r²SCAN+SOC gives RuNi2Cu2 in R-3m a near-Fermi-level density of states (DOS, window half-width ≈ 0.2 eV) of 0.809 states/eV per atom. PET-MAD-S 1.6 (machine-learned potential) gives a (100)-oriented TiRh2Al surface in I4/mmm, No. 139 (slab thickness = 4.1 Å) an E_surf of 2.13 J m-2. r²SCAN+rVV10 predicts that a silver dopant on a rhodium site (Ag_Rh) in RhPtGe2 in Pmn2_1, No. 31 (sublattice concentration 1/8) has a near-Fermi-level density of states (DOS, window half-width ≈ 0.4 eV) of 0.251 states/eV per atom. optB88-vdW predicts that B substituting for Ge in SrCu2GeSe4 in Ama2 (1 in 4) has a computed width of the largest electronic gap close to EF of 0.720 eV and a computed HOMO-LUMO energy gap ΔEHL of 0.000 eV. r²SCAN gives LiZn2AlO4 in I-42m, No. 121 a computed width of the largest electronic gap close to EF of 3.084 eV and a computed HOMO-LUMO energy gap ΔEHL of 3.084 eV. r²SCAN+SOC gives Al substituting for Si in Hf4SiN2 in Cmcm (1 in 4) a near-Fermi-level density of states (DOS, window half-width ≈ 0.4 eV) of 0.364 states/eV per atom. r²SCAN predicts that a tungsten dopant on an antimony site (W_Sb) in Y4SbAsSe2 in P2/m, No. 10 (sublattice concentration 1/4) has a near-Fermi-level density of states (DOS, window half-width ≈ 0.4 eV) of 0.412 states/eV per atom. r²SCAN+rVV10 predicts that Sc2Bi2Sb2Te9 in Cm, No. 8 (remark: doubtful: it includes the strain energy of another functional's geometry) has an enthalpy of formation of -0.60 eV/atom. BEEF-vdW gives a tin dopant on an indium site (Sn_In) in Hf6PdIn2 in P-62m, No. 189 (sublattice concentration 1/6) (remark: doubtful: it includes the strain energy of another functional's geometry) a substitution energy of -0.74 eV. SevenNet-0+D3(BJ) (machine-learned potential) gives a nickel dopant on a copper site (Ni_Cu) in chalcopyrite CuAlSe2 in I-42d, No. 122 (sublattice concentration 1/16) a substitution energy of 0.46 eV. HSE gives a (010)-oriented SrWO4 surface in P2/c, No. 13 (slab thickness = 11.6 Å) an EA of 2.56 eV. r²SCAN gives a neutral barium vacancy (V_Ba) in BaCaZn2Ga2 in P-3m1, No. 164 (24 atoms/cell) a near-Fermi-level density of states (DOS, window half-width ≈ 0.4 eV) of 0.457 states/eV per atom. r²SCAN predicts that a (11-20)-oriented MgZnIn surface in P-6m2, No. 187 (slab thickness = 6.9 Å) has an average nearest-neighbor distance of 2.845 Å, a distance between the top and bottom atomic planes of the slab of 5.087 Å and a separation of the closest pair of atoms of 2.738 Å. LDA predicts that Zr8Ga2BC in P422, No. 89 has a near-Fermi-level density of states (DOS, window half-width ≈ 0.4 eV) of 0.941 states/eV per atom and an E_mix (ref. Zr4GaB and Zr4GaC, both P4/mcc) of 2.525 meV per atom. OFR2 gives Ru5PdGa5Pb in P1, No. 1 (far configuration) a near-Fermi-level density of states (DOS, window half-width ≈ 0.4 eV) of 0.523 states/eV per atom. HSE predicts that a hydrogen dopant on an oxygen site (H_O) in matlockite-type EuOCl (sublattice concentration 1/8) has a M_tot per cell of 49 μ_B. r²SCAN+SOC gives Ag substituting for Si in FeB-type TiSi in Pnma (1 in 16) (remark: doubtful: it includes the strain energy of another functional's geometry) a substitution energy of 2.56 eV. HISS gives a (010)-oriented Pb3S2Se surface in Immm, No. 71 (slab thickness = 12.0 Å) (remark: doubtful: it includes the strain energy of another functional's geometry) an E_surf of 0.12 J m-2. TASK predicts that a bismuth dopant on a cadmium site (Bi_Cd) in wurtz-stannite Ag2CdSiS4 (sublattice concentration 1/4) has a M_tot per cell of 0.993 μ_B and a largest single-site spin moment (m_max) of 0.448 μ_B. r²SCAN gives a neutral silver vacancy (V_Ag) (next to 3 Ag and 9 Au) in PdAu7Ag4 in P-1, No. 2 (24 atoms/cell) a near-Fermi-level density of states (DOS, window half-width ≈ 0.4 eV) of 0.278 states/eV per atom. LDA gives the (010) surface of MgY2Te4 in C2/m (10.6 Å film) an EA of 4.18 eV. r²SCAN predicts that a neutral platinum vacancy (V_Pt) (6-fold site) in Ba3Pt7Sn2 in C2/m, No. 12 (36-atom simulation cell, with respect to the elemental phases) has a defect formation enthalpy ΔHf of 2.10 eV. HSE gives a neutral Se vacancy (site 1 of 3) in Zn7Se6Te in Imm2 (28-atom cell) a computed width of the largest electronic gap close to EF of 2.021 eV and a computed HOMO-LUMO energy gap ΔEHL of 2.021 eV. GGA-PBEsol predicts that a (110)-oriented Y2NiZn surface in Fm-3m, No. 225 (slab thickness = 7.3 Å) has a workfunction of 3.38 eV. WC gives a neutral fluorine vacancy (V_F) in Hg2Zn2OF6 in Fd-3m, No. 227 (44-atom simulation cell, with respect to the elemental phases) a defect formation enthalpy ΔHf of 3.74 eV. r²SCAN+rVV10 predicts that H2MnP2O7 in C2/c has a largest single-site spin moment (m_max) of 4.364 μ_B. SevenNet-0 (machine-learned potential) gives RhPd3As8 in R-3, No. 148 a volume per atom of 18.6 Å^3/atom. r²SCAN+SOC gives PdGeS in Pca2_1, No. 29 a computed width of the largest electronic gap close to EF of 0.261 eV and a computed HOMO-LUMO energy gap ΔEHL of 0.261 eV. GGA-PBEsol predicts that La4Co2SiGe3 in Cm, No. 8 has a volume per atom of 22.1 Å^3/atom. rev-vdW-DF2 gives a freestanding sheet of ordered GeS0.5Se0.5 in Pmc2_1, No. 26 (1-layer slab) an effective mass of electrons of 0.24 m₀. GGA-PBEsol predicts that a palladium dopant on a manganese site (Pd_Mn) in MnGa4 in R-3m, No. 166 (sublattice concentration 1/6) has a substitution energy of 1.24 eV. HSEsol predicts that zinc-blende InSb in F-43m, No. 216 has a computed width of the largest electronic gap close to EF of 0.521 eV and a computed HOMO-LUMO energy gap ΔEHL of 0.521 eV. When it is measured, the band gap is 0.18 eV (cubic, 300 K).